When thortveitite-type Mg2As2O7 in C2/m is calculated with HSE, the formation energy is -1.94 eV atom⁻¹.
When TiNb2Au2 in I4mm is calculated with GGA-PBEsol, the electrical resistivity of a square nanowire 8 nm wide at 300 K is 39.8 μΩ·cm.
When Na3LuSi2O7 in P63/m is calculated with r²SCAN, the theoretical bandgap is 4.50 eV.
When Y3Ag2Hg3 in P-62m is calculated with DFT-LDA, the total magnetic moment per atom is 0.00 μB/atom.
When nordenskiöldine (CaSn(BO3)2) is calculated with HSE, the theoretical bandgap is 5.96 eV.
We ran r2SCAN+rVV10 on RuOsGe3 in Pbcn (remark: without LO-TO splitting) and found that its top zone-centre optical mode is 335 1/cm.
When Ca4Pd7Ge6 in I4/mmm is calculated with r²SCAN, the average volume per atom is 19.2 Å³ per atom.
We ran r2SCAN+rVV10 on LiCu4As in Cmcm and found that its formation energy is -0.18 eV atom⁻¹.